First-principles data

Q: What does DFT (r2SCAN) give for Hf<sub>2</sub>SnP (space group P6<sub>3</sub>/mmc)?
A: The E<sub>f</sub> is -0.89 eV per atom.

Task: estimate the DFT (PBEsol) result for TiZn<sub>2</sub>Ge (space group P4/mmm).
Answer: rigidity modulus 70 GPa and modulus of elasticity in tension 175 GPa

Q: What does r²SCAN+rVV10 give for the (100) surface of Ba2Cu2Cd2S5 (space group C2/m)?
A: The E<sub>surf</sub> is 0.67 J m⁻².

Task: estimate the r²SCAN+rVV10 result for Sb<sub>4</sub>Se<sub>3</sub> (space group R-3m).
Answer: magnetic moment per atom 0.00 Bohr magnetons per atom

Q: What does hybrid DFT (HSE06) give for NaNb<sub>3</sub>O<sub>8</sub> (space group P2<sub>1</sub>/c)?
A: The calculated direct gap E<sub>g</sub>^dir is 4.63 eV and the calculated band-gap energy (incl. SOC) is 4.63 eV.

Task: estimate the r²SCANh result for ordered Hg<sub>0.5</sub>Zn<sub>0.5</sub>S (space group R3m).
Answer: V/N 22.6 A^3/atom

Q: What does DFT (r2SCAN) give for FeMo<sub>17</sub>N<sub>36</sub> (space group Cm)?
A: The V/N is 9.4 A^3/atom.

Q: What does DFT (r2SCAN) give for RhRuS<sub>4</sub> (space group P2<sub>1</sub>/c)?
A: The volumetric mass density is 6.03 g/cm^3, the decomposition energy (negative if stable) is 53 meV atom⁻¹, the cohesive energy (E<sub>coh</sub>) is 4.51 eV per atom and the density of states at the Fermi level is 0.32 per eV per atom.

Q: What does hybrid DFT (HSE06) give for NiTeO<sub>4</sub> (space group P2<sub>1</sub>/c)?
A: The calculated band-gap energy is 2.82 eV.

Task: estimate the DFT (r2SCAN) result for Sc<sub>7</sub>NbB<sub>24</sub>O<sub>48</sub> (space group P1) (remark: the magnetic order is undecided).
Answer: magnetic moment per atom 0.03 Bohr magnetons per atom

Q: What does DFT (r2SCAN) give for Mg<sub>7</sub>Ga (space group P-6m2)?
A: The proportion of the equilibrium crystal habit covered by {0001} faces is 25.2 %.

Task: estimate the r²SCAN+rVV10 result for PdSiSe<sub>3</sub> (space group C2/m).
Answer: rigidity modulus 13 GPa and modulus of elasticity in tension 32 GPa

Q: What does DFT (r2SCAN) give for Mg<sub>4</sub>Hf<sub>12</sub>N<sub>15</sub>F (space group I4/mmm) (NSP calculation)?
A: The V/N is 11.4 A^3/atom.

Q: What does DFT (r2SCAN) give for HfB (space group Cmcm)?
A: The V/N is 12.9 A^3/atom.

Q: What does DFT (r2SCAN) give for the (10-12) TaMn<sub>3</sub> surface (space group P3m1)?
A: The E<sub>surf</sub> is 2.45 J m⁻².

Task: estimate the r²SCANh result for Ba<sub>12</sub>Sr<sub>4</sub>PtTi<sub>15</sub>O<sub>48</sub> (space group Cm).
Answer: magnetic moment per atom 0.00 Bohr magnetons per atom

Q: What does r²SCAN+rVV10 give for CaNi<sub>4</sub>Zn (space group Cmmm)?
A: The V/N is 13.7 A^3/atom.

Task: estimate the DFT (r2SCAN) result for K<sub>2</sub>Ca<sub>2</sub>Si<sub>2</sub>O<sub>7</sub> (space group P-31m).
Answer: r2SCAN-calculated ε<sub>inf</sub> 2.80

Task: estimate the DFT (r2SCAN) result for the (010) SrPdIn<sub>2</sub> surface (space group Cmcm).
Answer: E<sub>surf</sub> 0.66 J m⁻²

Task: estimate the DFT (r2SCAN) result for Ti<sub>3</sub>NbIr<sub>2</sub> (space group P4/mmm).
Answer: V/N 15.6 A^3/atom

Q: What does DFT (r2SCAN) give for TbScS3 (space group Pnma)?
A: The rigidity modulus is 39 GPa and the modulus of elasticity in tension is 101 GPa.

Q: What does r²SCAN+rVV10 give for Zn<sub>2</sub>GeTe<sub>4</sub> (space group I-42m)?
A: The calculated band-gap energy is 0.70 eV.

Q: What does r²SCAN, for its lowest face give for Sr<sub>4</sub>Nb<sub>3</sub>O<sub>10</sub> (space group I4/mmm)?
A: The surface energy γ is 0.82 J m⁻² and the workfunction ϕ is 2.08 eV.

Task: estimate the DFT (r2SCAN) result for chalcopyrite BeSiAs2 (space group I-42d).
Answer: rigidity modulus 64 GPa and modulus of elasticity in tension 153 GPa

Q: What does the study of adsorption in HSE06+D4 (starting from r²SCAN's structures) give for the (121) KAu<sub>3</sub>Sn<sub>3</sub> surface (space group Pmmn)?
A: The E<sub>ads</sub>(H) from HSE06+D4 is -0.17 eV.

Task: estimate the r²SCAN+rVV10 result for the (132) Ba<sub>2</sub>La<sub>2</sub>Se<sub>5</sub> surface (space group Cmcm).
Answer: E<sub>surf</sub> 0.62 J m⁻²

Task: estimate the r²SCAN+rVV10 result for InSi2Bi (space group I-42d).
Answer: bulk modulus B 54 GPa

Q: What does the study of a defect (r²SCAN+rVV10, against HSE06's band edges) give for a Ga interstitial defect in TeSe (space group P1)?
A: The formation energy of the defect with the Fermi level at mid-gap, under growth conditions that favour it is 2.37 eV and the midgap interstitial formation energy E<sub>form</sub> relative to the elemental phase is 0.61 eV.

Task: estimate the r²SCAN+U result for the (001) SrCa<sub>3</sub>Ni<sub>4</sub>(SO<sub>4</sub>)<sub>8</sub> surface (space group C2).
Answer: E<sub>surf</sub> 0.58 J m⁻²

Q: What does r²SCAN+rVV10 give for GeSb<sub>4</sub>Se<sub>4</sub> (space group P-3m1)?
A: The V/N is 27.2 A^3/atom.

Task: estimate the DFT (r2SCAN) result for SrPb2Cl6 (space group Pnma).
Answer: bulk modulus B 29 GPa

Q: What does r²SCAN+rVV10 give for the (013) Sc<sub>6</sub>Pt<sub>5</sub> surface (space group Immm)?
A: The E<sub>surf</sub> is 1.56 J m⁻².